Formula, Space group, Case, Functional, VBM depth below vacuum [eV]
LaSe2, Immm, "(100) surface, 8.6 Å film", DFT (LDA), 4.83